{"compound": "low quartz (silica)", "system": "Ir_Si, charge +2, spin 1/2, about C2 symmetry, nucleus: O with 2 Si at 1.59 to 1.64 Å, 3.47 Å from the atom with the most spin, mean of 2 alike", "method": "hybrid DFT (HSE06)", "isotropic ¹⁷O HFCC [MHz]": -0.77, "b(¹⁷O) in A∥ = a + 2b [MHz]": -0.86, "¹⁷O quadrupole coupling constant [MHz]": -5.25, "electric field gradient asymmetry parameter": 0.36, "integrated spin magnetization in the atom's Voronoi volume [electrons]": 0.004, "site-projected net spin of p character (PAW sphere) [electrons]": 0.003}
{"compound": "C (carbon)", "space_group": "Fd3̄m", "system": "fully relaxed (001)[110] shear deformation", "method": "DFT (r2SCAN)", "E_strain at shear strain γ = 1.4% [meV per atom]": 2.0, "E_strain at shear strain γ = 3.5% [meV per atom]": 12.7, "E_strain at shear strain γ = 7% [meV per atom]": 50.2, "E_strain at shear strain γ = 10.5% [meV per atom]": 111.4, "E_strain at shear strain γ = 14% [meV per atom]": 193.9, "E_strain at shear strain γ = 17.5% [meV per atom]": 293.4}
{"compound": "gas-phase ion-pair formation e⁻ + HfCp2(NH2) → HfCp2⁺ + NH2⁻ + e⁻", "method": "r2SCAN-D4//ωB97X-D3(BJ)", "remark": "not checked against measurements", "0 K thermochemical limit for the reaction [eV]": 9.28}
{"compound": "adsorbed H₂O on Ni–Si-terminated NiSi(010) (lattice constants ordered b < a < c)", "method": "detailed balance with unit sticking on optB88-vdW//rev-vdW-DF2", "remark": "the same calculation in rev-vdW-DF2 missed its lab check on binding energies", "log10 k_des (s⁻¹) at 200 °C": 10.3, "log10 k_des (s⁻¹) at 300 °C": 11.2, "log10 k_des (s⁻¹) at 400 °C": 11.9}
{"compound": "ALD surface step H₂* + O* → OH* + H* on Ru(0001) with 11.8 nm⁻² of preadsorbed O", "system": "in-plane cell area 1.02 nm²", "method": "rev-vdW-DF2", "remark": "this method missed its lab check on clean surfaces' barriers", "Ea of the reverse step, with the products adsorbed apart as the reference [eV]": 1.48}
{"compound": "the reaction CH3CO* → CH3C* + O* on Mo(321)", "method": "harmonic transition-state theory on rev-vdW-DF2", "remark": "this method missed its lab check on barriers", "decadic logarithm of the forward rate coefficient in s⁻¹ at 200 °C": 10.6, "decadic logarithm of the forward rate coefficient in s⁻¹ at 300 °C": 11.0, "decadic logarithm of the forward rate coefficient in s⁻¹ at 400 °C": 11.3, "base-10 logarithm of the per-site reverse rate constant in s⁻¹ at 300 °C and unit coverages": -2.3}
{"compound": "added Mo atom in a-GeSe₂", "system": "in the 0 charge state, mean over the most stable site of each cell", "method": "DD-PBE0 on r2SCAN geometries", "remark": "not checked against measurements; a learned potential made the glass; the guest binds to a flaw of the glass in some cells; the glass settled further in some cells", "E_sol (ref. free Mo atom) [eV]": -5.58}
{"compound": "GeH₄/(2×2)-O/Ir(111) with a quarter monolayer of fcc-site O", "system": "molecular adsorption, coverage 0.98 nm⁻²", "method": "r2SCAN+rVV10", "remark": "at best metastable, as a reacted form is lower in r2SCAN+rVV10", "adsorbate net charge from Bader analysis [e]": 0.01, "adsorbate-induced work-function shift, Δφ [eV]": -0.13}
{"compound": "gaseous La(SH)", "system": "name: (sulfanyl)lanthanum", "method": "B2GP-PLYP-D3(BJ)//ωB97X-D3(BJ)", "remark": "not checked against measurements; not a one-electron transition, so may not be a spectrum's first strong band", "vertical ionization energy [eV]": 5.63}
{"compound": "gas-phase reaction e + RuF₂(NH₂) → RuF(NH₂) + F⁺ + 2e", "method": "ωB97M-V//ωB97X-D3(BJ)", "remark": "not checked against measurements; a ground state's spin is unsure", "0 K thermochemical limit for the reaction [eV]": 21.41}
{"compound": "aqueous [GeCl2(OH)3]⁻", "system": "trigonal bipyramidal, singlet", "method": "B3LYP-D4/C-PCM with no outer waters", "highest vibrational wavenumber in the harmonic approximation [cm^-1]": 3747}
{"compound": "m-HfO₂ (111) slab in vacuum (P21/c, 2 cation layers)", "system": "per face and per 49 Å² cell: 4 O exchanged, each for 2 F", "method": "r2SCAN+rVV10", "remark": "not checked against measurements; it may have no barrier to the lower form; only metastable", "cation-plane spacing d(1–2), numbered from the outermost plane, mean of top and bottom [angstrom]": 2.820}